Computed values

The (001) facet of monoclinic ordered PbS0.5Te0.5 (space group C2/m, No. 12) (21.5 Å film) was studied in r2SCAN+rVV10 (remark: doubtful: it includes the strain energy of another functional's geometry), where its surface formation energy equals 0.47 J/m².
Within DFT (PBEsol), the (100) facet of orthorhombic ordered Hg0.4Zn0.6Se (space group Imm2, No. 44) (4.1 Å film) is found to have a surface formation energy of 0.25 J/m².
The (010) facet of orthorhombic Al6 Co5 Fe1 (space group Cmmm, No. 65) (18.0 Å film) was studied in r2SCAN+rVV10, where its surface formation energy equals 2.88 J/m².
Within PET-OMat-S (machine-learned potential), the (010) surface of La2NiGaSi2 (space group Imm2) (4.2 Å film) is found to have a surface formation energy of 1.13 J/m².
Within TM, the (010) facet of orthorhombic Be1 Br3 Cs1 (space group Cmc21, No. 36) (7.1 Å film) (remark: doubtful: it includes the strain energy of another functional's geometry) is found to have a surface formation energy of 0.11 J/m².
The (101) surface of NbCrN (space group P4/nmm) (5.5 Å film) was studied in MACE-MPA-0 (machine-learned potential), where its surface formation energy equals 2.65 J/m².
Within MACE-MPA-0 (machine-learned potential), the (110) facet of cubic Nb1 Rh1 Ta1 Ti1 (space group F-43m, No. 216) (4.5 Å film) is found to have a surface formation energy of 2.08 J/m².
The (110) facet of tetragonal Ir3 Pt1 (space group P4/mmm, No. 123) (5.8 Å film) was studied in SG4 (remark: doubtful: it includes the strain energy of another functional's geometry), where its surface formation energy equals 3.07 J/m².
The (010) facet of orthorhombic Au1 S2 Sc1 Se1 Sn1 (space group Cmcm, No. 63) (7.0 Å film) was studied in PET-MAD-S 1.6 (machine-learned potential), where its surface formation energy equals 0.23 J/m².
The (11-20) surface of In3GaPSb3 (space group R3m) (6.6 Å film) was studied in hybrid DFT (HSE06) (remark: doubtful: it includes the strain energy of another functional's geometry), where its surface formation energy equals 0.47 J/m².
Within r2SCAN+rVV10, the (10-10) facet of trigonal Al1 Ga2 Ni3 (space group P-3m1, No. 164) (10.5 Å film) is found to have a surface formation energy of 1.99 J/m².
The (001) facet of orthorhombic Ir2 Si1 Zr1 (space group Cmcm, No. 63) (6.9 Å film) was studied in hybrid DFT (HSE06) (remark: doubtful: it includes the strain energy of another functional's geometry), where its surface formation energy equals 2.90 J/m².